Calculated properties

An O atom (of a hydroxyl; neighbours Zn at 2.03 Å (which has 5 O), In at 2.14 Å (3 O); H at 0.977 Å; 0.98 Å from the defect) at interstitial H (charge -1; as a hydroxyl; nearest metals Zn at 2.5 Å, Ga at 2.5 Å, In at 2.6 Å, In at 2.7 Å and Zn at 3.0 Å) in a-InGaZnO$_{4}$ (low density, 5.24 g/cc) was studied in HSE06 on r²SCAN geometries (remark: such values missed their lab check; a learned potential made the glass; metals trap two of the electrons, and in HSE06 such forms are almost never as stable as charge +1; includes a lasting rearrangement of the glass), where its nuclear quadrupole coupling constant C_Q of ¹⁷O equals -6.12 MHz and its electric field gradient asymmetry parameter equals 0.28.